First-principles data

Ti_Si substitutional defect at the (011) twin boundary in C54-type TiSi2, substituting for Si 1.1 Å from the boundary plane, one antisite atom per 1.13 nm², with a the shortest axis and c the longest by DFT (r2SCAN) (remark: not checked against measurements) -> impurity segregation energy with respect to a substitutional lattice site in bulk TiSi2 (negative if bound) -0.08 eV